According to r²SCAN, fcc Rh symmetric tilt Σ5 (210)/[001] GB with Ru solute (substituting for Rh 1.1 Å from the boundary plane, one solute atom per 0.81 nm²) (remark: this method missed its lab check) has a segregation energy relative to a substitutional site in bulk Rh (negative = favorable segregation) of -0.07 eV.
At the HSE06 level, interstitial H near the interface of HfO2/SiO2 on Si(001) (6.5 Å into the Si from interface 1, the upper (001) face of Si against SiO2, bonded to 2 Si at charge +1, bonded to 1 Si at charge -1) (remark: one site in one model; a metastable level; this method missed its lab check; includes rebonding) shows a vertical charge transition level above the Si VBM (charge -1 → 0) of 0.32 eV, an E_relax after vertical transition (-1 → 0) of 0.36 eV and a mass-weighted structural difference between the equilibrium geometries in charge states 0 and -1 of 5.0 amu^½ Å.